DFT results

Task: estimate the r2SCAN meta-GGA result for cubic ScAgPtZn [F-43m, no. 216].
Answer: density 10.38 g/cm³, mean distance to the nearest neighbour 2.780 Å, lattice constant a 6.420 Å and mean distance from the Ag site to its 8 nearest neighbours 2.780 Å

Q: What does HSE06 hybrid DFT give for monoclinic AcLaTl<sub>2</sub>Se<sub>2</sub>S<sub>2</sub> [P2/m, no. 10]?
A: The density is 6.441 g/cm³, the mean distance to the nearest neighbour is 3.051 Å, the lattice constant a is 7.658 Å, the lattice constant b is 4.420 Å, the lattice constant c is 8.028 Å and the β of the conventional cell is 109.0 °.

Q: What does HSE06 hybrid DFT give for monoclinic ordered BeSiP<sub>0.5</sub>Sb<sub>1.5</sub> [C2, no. 5]?
A: The density is 4.413 g/cm³, the mean distance to the nearest neighbour is 2.306 Å, the lattice constant a is 12.50 Å, the lattice constant b is 5.629 Å, the lattice constant c is 5.616 Å and the β of the conventional cell is 116.4 °.

Q: What does HSE06 hybrid DFT give for Mg2LaNbO6 [I4/m]?
A: The density is 4.548 g/cm³, the mean distance to the nearest neighbour is 2.072 Å, the lattice constant a is 5.795 Å, the lattice constant c is 8.185 Å and the mean distance from the Mg site to its 8 nearest neighbours is 2.651 Å.

Q: What does HSE06 hybrid DFT give for cubic Pb<sub>2</sub>AlTaO<sub>6</sub> [Fm-3m, no. 225] ((001) biaxial strain, ε = -1%)?
A: The density is 10.01 g/cm³, the mean distance to the nearest neighbour is 2.090 Å, the shortest distance from O to its first shell of neighbours is 1.903 Å, the longest distance from O to its first shell of neighbours is 1.997 Å and the strain normal to the (001) plane is 1.006 %.

Task: estimate the r2SCAN meta-GGA result for rhombohedral Ga<sub>5</sub>N<sub>4</sub>Sb [R3m, no. 160].
Answer: density 5.969 g/cm³, mean distance to the nearest neighbour 2.024 Å, lattice constant a 3.173 Å, lattice constant c 50.38 Å and mean distance from the Sb site to its 4 nearest neighbours 3.055 Å

Task: estimate the r2SCAN meta-GGA result for orthorhombic Zr<sub>4</sub>CN<sub>3</sub> [Cmmm, no. 65].
Answer: density 7.061 g/cm³, mean distance to the nearest neighbour 2.300 Å, lattice constant a 6.535 Å, lattice constant b 9.235 Å, lattice constant c 3.265 Å and mean distance from the Zr site to its 6 nearest neighbours 2.309 Å

Q: What does r2SCAN meta-GGA give for cubic RuPtGa<sub>2</sub> [Fm-3m, no. 225]?
A: The density is 12.93 g/cm³, the mean distance to the nearest neighbour is 2.629 Å, the lattice constant a is 6.071 Å and the mean distance from the Pt site to its 8 nearest neighbours is 2.629 Å.

Task: estimate the r2SCAN meta-GGA result for orthorhombic CuInNO [Pmc2<sub>1</sub>, no. 26].
Answer: density 6.428 g/cm³, mean distance to the nearest neighbour 1.999 Å, lattice constant a 3.269 Å, lattice constant b 5.891 Å, lattice constant c 5.590 Å and mean distance from the Cu site to its 4 nearest neighbours 2.009 Å

Task: estimate the r2SCAN+rVV10 result for monoclinic WMo<sub>2</sub>STe<sub>5</sub> [Cm, no. 8].
Answer: density 7.782 g/cm³, mean distance to the nearest neighbour 2.615 Å, lattice constant a 18.05 Å, lattice constant b 3.476 Å, lattice constant c 7.379 Å and β of the conventional cell 105.3 °

Q: What does r2SCAN meta-GGA give for CdAgCu [I4mm]?
A: The density is 9.683 g/cm³, the mean distance to the nearest neighbour is 2.691 Å, the lattice constant a is 3.171 Å, the lattice constant c is 9.681 Å and the mean distance from the Cd site to its 12 nearest neighbours is 2.918 Å.

Task: estimate the r2SCAN meta-GGA result for cubic BeCd<sub>3</sub>S<sub>4</sub> [P-43m, no. 215] ((001) biaxial strain, ε = +0.5%).
Answer: density 4.435 g/cm³, mean distance to the nearest neighbour 2.301 Å, shortest distance from Cd to its first shell of neighbours 2.539 Å, longest distance from Cd to its first shell of neighbours 2.542 Å and strain normal to the (001) plane -0.659 %